crystal & space group & case & functional & remark & result & experimental value \\
\hline
Bi$_{2}$GaInO$_{6}$ & P-3m1, #164 & - & MACE-MPA-0 (machine-learned potential) & - & lowest optical phonon at the zone centre (negative if imaginary) -241.8 cm⁻¹ & - \\
Co$_{2}$Fe$_{4}$MnNi$_{3}$ & P4mm, #99 & - & PET-OMat-S (machine-learned potential) & - & volume 11 Å³ per atom & - \\
wurtzite CdS & P63mc & - & GW (G0W0 from PBE) & - & theoretical band gap 2.2 eV & band gap 2.42 eV (wurtzite, at Γ) \\
C$_{6}$HfTa$_{5}$ & C2/m, #12 & +2.25% shear, axes [010] and [001] & LDA (VWN) & - & density of states within about 0.4 eV of the Fermi level 0.305 states/eV per atom & - \\
Si2Ge & P63/mmc & at 15 GPa & PBEsol & - & theoretical band gap 0.0 eV & - \\
BaSrZr2O6 & Imm2 & at 4 GPa & PET-OMat-S (machine-learned potential) & - & volume 14 Å³ per atom & - \\
YLiOS & P3m1 & - & PBE & - & lowest optical phonon at the zone centre (negative if imaginary) 122.6 cm⁻¹; mean electronic relative permittivity 4.448; long-wavelength refractive index (mean over directions) 2.109; birefringence (extraordinary less ordinary index) 0.320 & - \\
ordered TaAs$_{0.5}$P$_{0.5}$ & Imm2, #44 & biaxially strained by +1% in the (001) plane, cell otherwise fixed & PBE & - & mean distance to the nearest neighbour 2.577 Å; shortest distance from P to its first shell of neighbours 2.544 Å; longest distance from P to its first shell of neighbours 2.588 Å & - \\
Nb$_{2}$O$_{8}$VW & C2/m, #12 & - & PBE & not the ground state & density of states within about 0.4 eV of the Fermi level 0.547 states/eV per atom; spin polarisation near the Fermi level 10.66 %; largest spin moment on one atom 1.469 μB & - \\
2H delafossite AlCuO$_{2}$ & - & - & PBE & - & theoretical band gap 2.0 eV & - \\
O$_{6}$Pb$_{2}$TiZr & P4mm, #99 & under biaxial strain of +1.6% in the (001) plane & PBE & - & theoretical smallest direct gap 1.823 eV & - \\
O$_{5}$VW & I4mm, #107 & at 6 GPa & PET-MAD-S 1.6 (machine-learned potential) & - & volume 16 Å³ per atom & - \\
Pb2FeNbO6 & P4/mmm & +0.8% uniaxial strain along [001] & LDA & - & magnetic moment 0.3 μB per atom & - \\
InAl3P4 & P3m1 & +3% biaxial strain in the (11-20) plane & GFN1-xTB (tight binding) & - & volume 24 Å³ per atom & - \\
C$_{4}$Ti$_{2}$WZr & R-3m, #166 & - & PBEsol & - & density of states within about 0.2 eV of the Fermi level 0.280 states/eV per atom & - \\
SSeW & - & free-standing 2D crystal & r²SCAN & doubtful & electron affinity 3.5 eV & - \\